Computed values

We ran hybrid DFT (HSE06) on Nb on a lattice site (NbSi) in c-Si (charge 0, spin 1/2, about D2d symmetry, nucleus: Nb with 4 Si at 2.51 to 2.52 Å, part of the defect and with the most spin) (remark: transition-metal guests' couplings missed their lab check; much of the isotropic part may be the PAW potential's error; the PAW potential put a test molecule's isotropic part far off; the orbital term is left out, and may be large) and found that its smallest-magnitude principal value of the ⁹³Nb hyperfine tensor is 32.0 MHz, its principal component of A(⁹³Nb) with the second-largest absolute value is 32.0 MHz, its ⁹³Nb principal hyperfine coupling constant of largest magnitude is -159 MHz and its core contribution to the ⁹³Nb Fermi contact term is -33.2 MHz.